Simulation summary

## fluorine-terminated silicon (100) in the 2×1 reconstruction (one F at each end of every dimer), one impact of a neutral 25 eV Cl atom, impinging along the normal, aimed 0.1 Å from the highest Si, with the line 0.59 Å from an F atom 1.5 Å over the top and 0.10 Å from an Si atom in the top level, surface at 0 K, depths below the host's highest atom (above it negative)
r2SCAN molecular dynamics results
remark: one trajectory, not a mean
kinetic energy of the target slab 0.8 fs into the simulation: 0.00 eV
kinetic energy of the target slab 6.2 fs into the simulation: 0.00 eV
kinetic energy of the target slab 11.6 fs into the simulation: 0.01 eV
kinetic energy of the target slab 17.3 fs into the simulation: 0.66 eV
kinetic energy of the target slab 21 fs into the simulation: 3.51 eV
kinetic energy of the target slab 25.3 fs into the simulation: 10.36 eV